Simulation summary

* Ti3Al2O in P4_132: PBEsol+DMFT at 600 K with a fixed double counting, paramagnetic DMFT bandgap Eg in the PM phase 0.0 eV, DMFT quasiparticle mass enhancement m*/mb 1.20, Sommerfeld coefficient γ per formula unit from DMFT 7.0 mJ/(mol K²), DMFT instantaneous local magnetic moment 1.6 μB, local magnetic moment at long times in dynamical mean-field theory 0.12 μB
* CsCr2OsO6 in P6322: r2SCAN with spin-orbit coupling in second variation μ_orb of the most magnetic atom (r2SCAN) -0.025 μB